DFT results

Task: estimate the r2SCAN+rVV10 result for tetragonal Zr8MoWGe6 (I-42m, #121).
Answer: average DOS within approximately ±0.4 eV of the Fermi level 0.538 states/eV per atom and energy of mixing ΔE_mix (reference states: Zr4MoGe3 and Zr4WGe3, both in space group I4/mcm) 0.032 meV per atom

Task: estimate the PBEsol result for a neutral native Al interstitial in hexagonal TaCrAlC (P-6m2, #187) (32-site supercell).
Answer: average DOS within approximately ±0.4 eV of the Fermi level 0.631 states/eV per atom, spin polarization near EF 12.61 % and max. atomic spin moment ms 0.518 Bohr magnetons

Task: estimate the PBEsol result for As substituting for Ge in Ta6AlGe (Pm-3) (1 in 4).
Answer: average DOS within approximately ±0.4 eV of the Fermi level 1.018 states/eV per atom

Task: estimate the PBEsol result for an Ag dopant on an Ir site in trigonal IrAl6Si2 (P31m, #157) (1/6 substitution) (remark: doubtful).
Answer: average DOS within approximately ±0.4 eV of the Fermi level 0.281 states/eV per atom

Q: What does LDA give for hexagonal ZrMn6AlSn5 (P-6m2, #187)?
A: The average DOS within approximately ±0.4 eV of the Fermi level is 0.617 states/eV per atom, the spin polarization near EF is -2.05 % and the max. atomic spin moment ms is 2.426 Bohr magnetons.

Q: What does r2SCAN give for orthorhombic TiRu3P2 (Pmc2_1, #26)?
A: The average DOS within approximately ±0.4 eV of the Fermi level is 0.388 states/eV per atom.

Q: What does PBEsol give for a Se dopant on a S site in cubic PtPS (P2_13, #198) (1/16 substitution)?
A: The average DOS within approximately ±0.4 eV of the Fermi level is 0.473 states/eV per atom.

Q: What does r2SCAN+D3(BJ)-ATM give for tetragonal Pd9CuIn2 (P4/mmm, #123)?
A: The average DOS within approximately ±0.4 eV of the Fermi level is 0.765 states/eV per atom.

Q: What does r2SCAN+D3(BJ) give for HfPd2Te6 (P-3m1)?
A: The average DOS within approximately ±0.4 eV of the Fermi level is 0.468 states/eV per atom.

Task: estimate the GAM result for a neutral Mn-on-Fe antisite defect in cubic Mn2FeSn (F-43m, #216) (32-site supercell).
Answer: average DOS within approximately ±0.4 eV of the Fermi level 0.932 states/eV per atom, spin polarization near EF -40.65 %, cell spin magnetic moment 66.71 Bohr magnetons and max. atomic spin moment ms 3.215 Bohr magnetons

Task: estimate the LDA result for a neutral native S interstitial in orthorhombic Sc5PS4 (Immm, #71) (30-site supercell).
Answer: average DOS within approximately ±0.4 eV of the Fermi level 0.449 states/eV per atom

Task: estimate the HSE06 result for monoclinic Ti5Se8 (C2/m, #12).
Answer: average DOS within approximately ±0.4 eV of the Fermi level 0.435 states/eV per atom

Task: estimate the r2SCAN result for trigonal AgTlRhF6 (P312, #149).
Answer: average DOS within approximately ±0.4 eV of the Fermi level 0.590 states/eV per atom, spin polarization near EF -54.81 % and max. atomic spin moment ms 0.452 Bohr magnetons

Task: estimate the rMS-RPBEl result for a neutral Ga vacancy in MgPt2Ga (I4/mmm) (32-atom cell).
Answer: average DOS within approximately ±0.4 eV of the Fermi level 0.221 states/eV per atom

Q: What does r2SCAN+rVV10 give for tetragonal Hf15NbRh4Zn4 (I4mm, #107)?
A: The average DOS within approximately ±0.4 eV of the Fermi level is 0.593 states/eV per atom.

Q: What does PBEsol give for a Zn dopant on a Pt site in orthorhombic CaPtGe (Imm2, #44) (1/8 substitution)?
A: The average DOS within approximately ±0.4 eV of the Fermi level is 0.318 states/eV per atom.

Q: What does vdW-DF3-opt1 give for a Cd dopant on an In site in hexagonal Nb4InGaB2 (P-6m2, #187) (1/4 substitution)?
A: The average DOS within approximately ±0.4 eV of the Fermi level is 0.376 states/eV per atom.

Q: What does HSEsol give for tetragonal BaEuTi2O5 (I4mm, #107)?
A: The average DOS within approximately ±0.4 eV of the Fermi level is 0.198 states/eV per atom, the spin polarization near EF is 30.60 % and the max. atomic spin moment ms is 6.883 Bohr magnetons.

Q: What does r2SCAN+SOC give for neutral He in an interstitial position in tetragonal Ta5Pd (P4/mmm, #123) (24-site supercell)?
A: The average DOS within approximately ±0.4 eV of the Fermi level is 0.877 states/eV per atom.

Q: What does SOGGA give for a neutral Au vacancy (site 1 of 2) in Nb13Au3 (Pmmm) (32-atom cell)?
A: The average DOS within approximately ±0.4 eV of the Fermi level is 1.106 states/eV per atom.

Q: What does LDA give for Ta4Mo4S2Se13I (Cm)?
A: The average DOS within approximately ±0.4 eV of the Fermi level is 0.456 states/eV per atom.

Q: What does PBEsol give for an Ag dopant on a Pt site (next to 12 Pt) in tetragonal MoPt4 (I4/mmm, #139) (5% Ag substitution)?
A: The average DOS within approximately ±0.4 eV of the Fermi level is 0.922 states/eV per atom.

Q: What does HSE12s give for a Sn dopant on a Sb site (site 1 of 3) in tetragonal Ba2AgZn3Sb4 (P-4m2, #115) (25% Sn substitution)?
A: The average DOS within approximately ±0.4 eV of the Fermi level is 0.190 states/eV per atom.

Q: What does SCAN give for tetragonal MgYPd2 (P4/mmm, #123)?
A: The average DOS within approximately ±0.4 eV of the Fermi level is 0.384 states/eV per atom.

Q: What does LDA give for Te substituting for S (site 1 of 2) in Sc4S3 (Cmmm) (1 in 12)?
A: The average DOS within approximately ±0.4 eV of the Fermi level is 0.602 states/eV per atom.

Task: estimate the HSE06 result for a neutral Ti-on-Mg antisite defect (site 2 of 3) in tetragonal Mg3TiRh4 (P4/mmm, #123) (32-site supercell).
Answer: average DOS within approximately ±0.4 eV of the Fermi level 0.277 states/eV per atom

Task: estimate the SCAN+rVV10 result for rhombohedral Ca2N (R-3m, #166).
Answer: average DOS within approximately ±0.4 eV of the Fermi level 0.280 states/eV per atom

Task: estimate the HSE06 result for tetragonal MgZnGa6 (P4/mmm, #123).
Answer: average DOS within approximately ±0.4 eV of the Fermi level 0.330 states/eV per atom

Q: What does r2SCAN+SOC give for neutral Kr in an interstitial position in hexagonal Zr2S (P6_3/mmc, #194) (24-site supercell)?
A: The average DOS within approximately ±0.4 eV of the Fermi level is 0.542 states/eV per atom.

Task: estimate the HSE06 result for O substituting for N (site 6 of 8) in HfZr2Ti5N8 (R3m) (12.5% O).
Answer: average DOS within approximately ±0.4 eV of the Fermi level 0.317 states/eV per atom

Q: What does r2SCAN+SOC give for cubic SrCaGa4 (F-43m, #216) (remark: doubtful)?
A: The average DOS within approximately ±0.4 eV of the Fermi level is 0.501 states/eV per atom.

Task: estimate the HISS result for monoclinic IrNiAg5 (Cm, #8) (remark: doubtful: the run may have ended in a false, metastable or unconverged electronic or spin state).
Answer: average DOS within approximately ±0.4 eV of the Fermi level 0.328 states/eV per atom